## InGaZnO4 quenched into the amorphous state at 3 K ps⁻¹, Zn atom (bonded to 4 O and 1 H; to 4 O without the defect; 1.73 Å from the defect) at an O vacancy holding one H (charge -1; as H on metal; the missing O was bonded to 1 In, 1 Ga and 1 Zn; nearest metals Zn at 1.7 Å, In at 2.0 Å, Ga at 2.6 Å, Ga at 3.4 Å and Ga at 3.6 Å)
HSE06 on r2SCAN geometries results
remark: such values missed their lab check; a learned potential made the glass; metals trap two of the electrons, and in HSE06 such forms are almost never as stable as charge +1
⁶⁷Zn C_Q: 18.9 MHz

## gallium zinc oxide (amorphous, 1 Ga per 5 Zn), Zn atom (bonded to 4 O; 3.78 Å from the defect) at interstitial H (charge +1; as a hydroxyl; nearest metals Zn at 2.3 Å, Zn at 2.4 Å, Zn at 2.4 Å, Ga at 2.6 Å and Zn at 3.1 Å)
HSE06 on r2SCAN geometries results
remark: such values missed their lab check; a learned potential made the glass; includes a lasting rearrangement of the glass
⁶⁷Zn C_Q: 21.9 MHz

## indium zinc oxide (amorphous, 2 In per 1 Zn), Zn atom (bonded to 4 O; 3.58 Å from the defect) at an O vacancy with one H 2.5 Å away (charge -1; as H on metal; the missing O was bonded to 4 In; the metals nearest to the vacant site are In at 1.6 Å, In at 1.9 Å, In at 2.4 Å, In at 2.6 Å and Zn at 3.6 Å)
LAK on r2SCAN geometries results
remark: such values missed their lab check; a learned potential made the glass; it may ionize in a larger cell; metals trap two of the electrons, and in HSE06 such forms are almost never as stable as charge +1
⁶⁷Zn C_Q: 10.4 MHz

## amorphous oxide with a metal composition of In:Ga:Zn = 1:1:4, Zn atom (bonded to 5 O; 3.73 Å from the defect) at an O vacancy with one H 2.1 Å away (charge -1; as H on metal; the missing O was bonded to 1 Ga and 2 Zn; the metals nearest to the vacant site are Ga at 1.5 Å, Zn at 1.6 Å, Zn at 1.9 Å, Ga at 3.3 Å and Zn at 3.4 Å)
LAK on r2SCAN geometries results
remark: such values missed their lab check; a learned potential made the glass; it may ionize in a larger cell; metals trap two of the electrons, and in HSE06 such forms are almost never as stable as charge +1
⁶⁷Zn C_Q: 17.5 MHz

## amorphous In-Zn oxide (In:Zn = 1:5), Zn atom (bonded to 4 O at 1.94 to 2.05 Å), defect-free, quenched sample 4
DFT (r2SCAN) results
remark: such values missed their lab check; a learned potential made the glass
⁶⁷Zn C_Q: 15.2 MHz
EFG tensor asymmetry: 0.53

## amorphous Ga-Zn oxide (Ga:Zn = 1:2), Zn atom (bonded to 4 O; 2.99 Å from the defect) at an O vacancy holding two H (charge 0; as two H on metals; the missing O was bonded to 1 Ga and 3 Zn; nearest metals Ga at 1.8 Å, Zn at 2.1 Å, Zn at 2.2 Å, Zn at 3.1 Å and Zn at 3.2 Å)
DFT (r2SCAN) results
remark: such values missed their lab check; a learned potential made the glass; includes a lasting rearrangement of the glass
⁶⁷Zn C_Q: 28.1 MHz
EFG tensor asymmetry: 0.36

## gallium zinc oxide (amorphous, 2 Ga per 1 Zn), Zn atom (bonded to 4 O at 1.90 to 2.03 Å), pristine structure from quench run 7
HSE06 on r2SCAN geometries results
remark: such values missed their lab check; a learned potential made the glass
⁶⁷Zn C_Q: 24.6 MHz

## amorphous In-Zn oxide (In:Zn = 5:1), Zn atom (bonded to 4 O; 3.44 Å from the defect) at interstitial H (charge +1; as a hydroxyl; nearest metals Zn at 2.5 Å, In at 2.6 Å, In at 2.6 Å, In at 3.0 Å and Zn at 3.2 Å)
LAK on r2SCAN geometries results
remark: such values missed their lab check; a learned potential made the glass
⁶⁷Zn C_Q: 23.2 MHz

## gallium zinc oxide (amorphous, 1 Ga per 1 Zn), Zn atom (with a share of the trapped electrons; neighbours O at 1.99, 2.02 and 2.02 Å; nearest metal Ga at 2.62 Å; 1.97 Å from the defect) at an O vacancy with one H 2.2 Å away (charge -1; as H on metal; the missing O was bonded to 1 Ga and 3 Zn; the metals nearest to the vacant site are Ga at 1.5 Å, Zn at 1.7 Å, Zn at 1.8 Å, Zn at 2.0 Å and Ga at 3.3 Å)
LAK on r2SCAN geometries results
remark: such values missed their lab check; a learned potential made the glass; metals trap two of the electrons
⁶⁷Zn C_Q: 21.0 MHz
EFG tensor asymmetry: 0.46

## amorphous In-Zn oxide (In:Zn = 1:3), Zn atom (bonded to 4 O; 2.51 Å from the defect) at interstitial H (charge -1; as a hydroxyl; nearest metals Zn at 2.5 Å, Zn at 2.6 Å, Zn at 2.7 Å, Zn at 2.7 Å and In at 2.9 Å)
HSE06 on r2SCAN geometries results
remark: such values missed their lab check; a learned potential made the glass; it may ionize in a larger cell; metals trap two of the electrons, and in HSE06 such forms are almost never as stable as charge +1; includes a lasting rearrangement of the glass
⁶⁷Zn C_Q: 43.8 MHz

## gallium zinc oxide (amorphous, 5 Ga per 1 Zn), Zn atom (bonded to 3 O at 1.88 to 1.92 Å), pristine structure from quench run 4
DFT (r2SCAN) results
remark: such values missed their lab check; a learned potential made the glass
⁶⁷Zn C_Q: 49.3 MHz
EFG tensor asymmetry: 0.28

## amorphous oxide with a metal composition of In:Ga:Zn = 2:1:3, Zn atom (bonded to 3 O; to 4 O without the defect; 1.89 Å from the defect) at an O vacancy (charge 0; the missing O was bonded to 3 In and 1 Zn; nearest metals Zn at 1.9 Å, In at 1.9 Å, In at 2.1 Å, In at 2.3 Å and Ga at 3.3 Å)
LAK on r2SCAN geometries results
remark: such values missed their lab check; a learned potential made the glass
⁶⁷Zn C_Q: 19.7 MHz